- tetragonal ScPd2Ni [No. 123], neutral Sc monovacancy, 32 atoms per supercell: PBEsol density of states N(E) averaged over approximately EF ± 0.4 eV 0.972 states/eV per atom, degree of spin polarisation around EF -28.93 %, total spin magnetic moment of the cell 4.335 μB, max. atomic spin moment ms 0.497 μB
- monoclinic In2AlBSb4 [No. 8]: PET-OMAD-S (machine-learned potential) G_VRH 23.20 GPa, Young's modulus E in the Hill approximation 60.48 GPa, ν (Hill average) 0.303, HV (empirical estimate) 3.503 GPa, longitudinal acoustic velocity (polycrystalline average) 3.863 km s⁻¹, aggregate shear-wave velocity VS 2.053 km s⁻¹
- Mg3Y3IrPt2 [P31m], neutral Ir interstitial, 27-atom cell, from the pure elements: HSE06 (remark: doubtful: it includes the strain energy of another functional's geometry) formation energy E_f 1.64 eV
- tetragonal Fe5Pt3Pd2 [No. 123], (101) slab, 10.6 Å thin film: r2SCAN specific surface energy 2.05 J m-2
- orthorhombic FeCo5Ni12 [No. 65]: HSE06 computed energy gap 0.00 eV
- tetragonal MnFeAu8Zn6 [No. 139]: r2SCAN-L (remark: doubtful: it includes the strain energy of another functional's geometry) formation enthalpy -0.11 eV/atom
- WCr, slab cut parallel to the (001) plane, approx. thickness: 13 Å, orientation: {110} (parent cubic basis), substitution: Ti for outermost Cr: PBEsol computed energy gap 0.00 eV
- tetragonal Zr3ZnIn2 [No. 123], (110) slab, 8.7 Å thin film: vdW-DF-cx vacuum work function 3.98 eV
- AgInSe2 [R-3m], Al substituting for In, 1 in 7: PBEsol density of states N(E) averaged over approximately EF ± 0.4 eV 0.338 states/eV per atom
- B2 ScZn [No. 221], (110) slab, 9.3 Å thin film: LDA density of states N(E) averaged over approximately EF ± 0.2 eV 1.297 states/eV per atom
- rhombohedral Pd4In3Al [No. 146], neutral Pd on the Al site, vs. pure elements, 32 atoms/cell: r2SCAN (remark: doubtful) formation energy E_f 1.48 eV
- trigonal Sc6PtTe2 [No. 157], neutral Pt on the Sc site (11-fold site), 27 atoms per supercell: r2SCAN density of states N(E) averaged over approximately EF ± 0.4 eV 0.858 states/eV per atom